DFT results

Calculations on Hf11WO3 (space group P1, No. 1) (close pair) with PET-MAD-S 1.6 (machine-learned potential) (remark: doubtful: the cells may differ in a second way, such as a distortion that only some of them made, so their differences needn't come from the stated change) yield an interaction energy of the pair (negative for attraction) of -0.490 eV.